Calculated properties

Ca2Ni4GeSi3 in P-4m2
functional: r²SCAN
minimum nickel–silicon bond distance d_min: 2.31 Å
minimum nickel–germanium bond distance d_min: 2.36 Å
minimum calcium–nickel bond distance d_min: 3.04 Å

Rb7K5O6 in Amm2
functional: r2SCAN+rVV10
minimum potassium–oxygen bond distance d_min: 2.59 Å
minimum rubidium–oxygen bond distance d_min: 2.64 Å

PdV2Se6 in C2/m
functional: r2SCAN+rVV10
minimum palladium–selenium bond distance d_min: 2.44 Å
minimum vanadium–selenium bond distance d_min: 2.49 Å

Pt12CuIn3 in P4/mmm
functional: r²SCAN
minimum platinum–copper bond distance d_min: 2.72 Å
Pt–Pt nearest-neighbor distance: 2.72 Å
minimum platinum–indium bond distance d_min: 2.82 Å

Rb3TlTe4 in Immm
functional: r2SCAN+rVV10
Te–Te nearest-neighbor distance: 2.79 Å
minimum thallium–tellurium bond distance d_min: 3.23 Å
minimum rubidium–tellurium bond distance d_min: 3.70 Å

GaGe4V20S40 in I-4
functional: r²SCAN
minimum germanium–sulfur bond distance d_min: 2.26 Å
minimum vanadium–sulfur bond distance d_min: 2.27 Å
minimum gallium–sulfur bond distance d_min: 2.31 Å

Y6Si2Te3S in C2/m
functional: r2SCAN+rVV10
minimum yttrium–silicon bond distance d_min: 2.79 Å
minimum yttrium–sulfur bond distance d_min: 2.85 Å
minimum yttrium–tellurium bond distance d_min: 3.11 Å

CoIr3 in P4/mmm
functional: r²SCAN
minimum cobalt–iridium bond distance d_min: 2.60 Å
Ir–Ir nearest-neighbor distance: 2.70 Å

Rb2GdYTe4 in P-3m1
functional: r2SCAN+rVV10
minimum yttrium–tellurium bond distance d_min: 3.10 Å
minimum gadolinium–tellurium bond distance d_min: 3.12 Å
minimum rubidium–tellurium bond distance d_min: 3.62 Å

Sr4Pd3Bi8 in P-4m2
functional: r2SCAN+rVV10
minimum palladium–bismuth bond distance d_min: 2.67 Å
Bi–Bi nearest-neighbor distance: 3.30 Å
minimum strontium–palladium bond distance d_min: 3.36 Å

Mg3AgAu12 in P4/mmm
functional: r²SCAN
minimum magnesium–gold bond distance d_min: 2.87 Å
Au–Au nearest-neighbor distance: 2.89 Å
minimum silver–gold bond distance d_min: 2.91 Å

RbLiZnTe2 in I-4m2
functional: r2SCAN+rVV10
minimum lithium–tellurium bond distance d_min: 2.72 Å
minimum zinc–tellurium bond distance d_min: 2.72 Å
minimum rubidium–tellurium bond distance d_min: 3.79 Å

Ba2Ni3Si5 in Ibam
functional: r²SCAN
minimum nickel–silicon bond distance d_min: 2.28 Å
minimum barium–silicon bond distance d_min: 3.29 Å

CaY2Se3 in Immm
functional: r²SCAN
minimum yttrium–selenium bond distance d_min: 2.89 Å
minimum calcium–selenium bond distance d_min: 2.90 Å

HgReF6 in P-1
functional: r2SCAN+rVV10
minimum rhenium–fluorine bond distance d_min: 1.86 Å
minimum mercury–fluorine bond distance d_min: 2.72 Å

Ca2La6CoRu in Fm-3m
functional: r²SCAN
minimum lanthanum–cobalt bond distance d_min: 2.78 Å
minimum lanthanum–ruthenium bond distance d_min: 2.83 Å
minimum calcium–lanthanum bond distance d_min: 3.97 Å

K3Cd2RhO6 in C2/m
functional: r²SCAN
minimum rhodium–oxygen bond distance d_min: 2.00 Å
minimum cadmium–oxygen bond distance d_min: 2.33 Å
minimum potassium–oxygen bond distance d_min: 2.61 Å

VSiSb in P4/nmm
functional: r²SCAN
Si–Si nearest-neighbor distance: 2.51 Å
minimum vanadium–silicon bond distance d_min: 2.56 Å
minimum vanadium–antimony bond distance d_min: 2.73 Å

K-form P4N4Cl8
functional: r2SCAN+rVV10
minimum phosphorus–nitrogen bond distance d_min: 1.57 Å
minimum phosphorus–chlorine bond distance d_min: 2.01 Å

TlCoSbCl6 in P312
functional: r2SCAN+U+rVV10
minimum cobalt–chlorine bond distance d_min: 2.46 Å
minimum antimony–chlorine bond distance d_min: 2.66 Å
minimum thallium–chlorine bond distance d_min: 3.14 Å

KNaLiBr3 in P21/m
functional: r2SCAN+rVV10
minimum lithium–bromine bond distance d_min: 2.44 Å
minimum sodium–bromine bond distance d_min: 2.89 Å
minimum potassium–bromine bond distance d_min: 3.21 Å

Y2Pt3GaAl4 in P-4m2
functional: r²SCAN
minimum platinum–aluminum bond distance d_min: 2.43 Å
minimum gallium–aluminum bond distance d_min: 2.54 Å
minimum yttrium–aluminum bond distance d_min: 3.19 Å

C17H14NOP in P-1
functional: r2SCAN+rVV10
minimum hydrogen–nitrogen bond distance d_min: 1.04 Å
minimum carbon–hydrogen bond distance d_min: 1.08 Å
minimum carbon–oxygen bond distance d_min: 1.25 Å
minimum carbon–nitrogen bond distance d_min: 1.36 Å
C–C nearest-neighbor distance: 1.37 Å
minimum carbon–phosphorus bond distance d_min: 1.82 Å

Ni3Ru2Pt4 in C2/m
functional: r²SCAN
minimum nickel–ruthenium bond distance d_min: 2.57 Å
minimum nickel–platinum bond distance d_min: 2.60 Å
Pt–Pt nearest-neighbor distance: 2.67 Å